First-principles data

r2SCAN predicts that a substitutional iridium impurity at the magnesium site in wurtzite MgTe [P63mc, #186] (6.25% Ir doping) has a total spin magnetic moment of the cell of 3 Bohr magnetons and a largest atomic spin magnetic moment of 1.617 Bohr magnetons.
r²SCAN+rVV10 predicts that a substitutional niobium impurity at the molybdenum site (site 2 of 2) in α-MoNiO4 (25% Nb doping) has a total spin magnetic moment of the cell of 7 Bohr magnetons and a largest atomic spin magnetic moment of 1.641 Bohr magnetons.
HSE12s predicts that the (10-11) surface of Mo2Al [P-3m1] (8.8 Å film) has a vacuum work function of 3.86 eV.
r2SCAN predicts that V substituting for Ta (13-fold site) in a sheet of Ta2S (6.25% V) (remark: doubtful) has a vacuum work function of 3.99 eV.
v2-sregTM predicts that VZr2Te6 [C2/m, #12] has a density of states N(E) averaged over approximately E_F ± 0.4 eV of 0.468 states/eV per atom, a spin polarization near the Fermi level of 47.34 % and a largest atomic spin magnetic moment of 1.615 Bohr magnetons.
HSE06 predicts that a neutral Al-on-Rh antisite in Rh2CuAl [P4/mmm] (32-atom cell) has a density of states N(E) averaged over approximately E_F ± 0.4 eV of 0.497 states/eV per atom.
HSE06 predicts that a substitutional tellurium impurity at the sulfur site (site 5 of 5) in ZnCd2Mg2S5 [Imm2, #44] (1 in every 15 substituted) has a calculated largest energy gap near the Fermi level of 2.788 eV and a calculated gap between the highest occupied and lowest unoccupied levels of 2.788 eV.
HSE06 predicts that the Al3GaPSb3 (11-20) surface [R3m, #160] (film 8.5 angstroms in thickness) has an electron affinity χ of 3.92 eV.
r2SCAN gives a neutral missing hydrogen atom (1-fold site) in PtSr2H4 [I4/mmm, #139] (calculated in a cell of 35 atoms) a total spin magnetic moment of the cell of 1 Bohr magnetons and a largest atomic spin magnetic moment of 0.098 Bohr magnetons.
r2SCAN gives NbTa2CN2 [P3m1, #156] an average volume per atom of 11.0 Å^3/atom.
mBEEF predicts that a neutral missing gallium atom in GaCa3N [Pm-3m, #221] (relative to the pure elements, supercell of 35 atoms) (remark: doubtful: it includes the strain energy of another functional's geometry) has a defect formation energy of 0.61 eV.
MVS gives a (001) slab of PtScMg (ca. 8 Å thick, in the ordered crystal's own setting) a calculated band gap of 0.00 eV.